First-principles data

Within r2SCAN + Kubo-Greenwood on PBEsol geometries, randomly distributed Co vacancies in orthorhombic Co2Si (space group Pnma) (12.0 defects per 100 total sites or 18% of Co sites, initial moments parallel, no phonons, isotropic average, spin-up and spin-down conductivities summed) (remark: spin mixing could raise it; the host has few or slow carriers, so it may be off severalfold; any ferromagnetism of this host is weak, and may not be real; a cell changed shape, which a film might not allow; this functional tends to overestimate metals' moments) is found to have an electrical resistivity in the T → 0 limit of 176 μΩ-cm and a specific residual resistivity of the defects ρ0/c of 15 μΩ cm per % of sites. Within PBEsol + Kubo-Greenwood, Ru54Al36C10 as a non-crystalline solid (melt-quenched, static structure) (remark: the same calculation in r2SCAN missed its lab check on glasses; a learned potential made the glass) is found to have a residual (temperature-independent) part of the resistivity of 201 μΩ-cm. Within LDA + Kubo-Greenwood on PBEsol geometries, F randomly substituted for Ni in trigonal Ni2Al3 (space group P-3m1) (concentration 15% on the nickel sublattice, 6.0 per 100 sites overall, frozen ions, orientationally averaged) (remark: many defects may have changed form on relaxing) is found to have an electrical resistivity in the T → 0 limit of 113 μΩ-cm and a specific residual resistivity of the defects ρ0/c of 19 μΩ cm per % of sites. Ti randomly substituted for Ta in cubic Ta (space group Im-3m) (25.0 defects per 100 lattice sites, static lattice, directionally averaged) was studied in PBEsol + Kubo-Greenwood (remark: spin-orbit coupling, which is left out, would probably raise it), where its electrical resistivity in the T → 0 limit equals 13.8 μΩ-cm and its specific residual resistivity of the defects ρ0/c equals 0.55 μΩ cm per % of sites.